r²SCAN gives Ta at the Σ7 (21-30)[0001] symmetric tilt grain boundary in hcp Ru (one solute atom per 0.61 nm²) (remark: not checked against measurements; the host has moments that may be an artifact) a free-surface segregation energy from a substitutional site in bulk Ru (negative if bound) (solute left where the cleavage finds it) of -0.34 eV.